DFT results

TaPd7 (I4/mmm, no. 139), under biaxial strain of +3% in the (110) plane by DFT-r2SCAN => density of states N(E) averaged over approximately EF ± 0.2 eV 0.433 states/eV per atom, mean in-plane stress σ∥ (positive = tensile) 9.249 GPa
CuAgGa2Se4 (P1, no. 1) by DFT-HSE06 => calculated Eg 0.16 eV
Ag5Mn2Sb (I4mm, no. 107) by DFT-HSE06 => calculated Eg 0.00 eV
Cd2PbSe2Te (P3m1, no. 156) by DFT-PBEsol => average electron effective mass 0.17 m₀
Ba2HfZrSb4 (P2/m, no. 10) by PET-MAD-S 1.6 (machine-learned potential) => ΔHf -0.98 eV/atom
NiAg8 (I4/mmm), +6.75% shear strain between [001] and [100] by DFT-PBEsol (remark: doubtful: two programs disagree under PBEsol) => n at 193 nm 1.018
chlorine (Cmce, no. 64), under uniaxial strain of +0.75% in the [100] direction by GW (G₀W₀@HSE06) => calculated Eg 6.96 eV
Fe5BPb2 (I4/mcm) by PET-OMat-S (machine-learned potential) => ΔHf 0.35 eV/atom